## Ce3GaN (Pm-3m)
HISS results
net spin moment: 0.64 μ_B/atom

## CsNdS2 (P63/mmc), +1.5% biaxial strain in the (0001) plane
PBEsol results
net spin moment: 0.75 μ_B/atom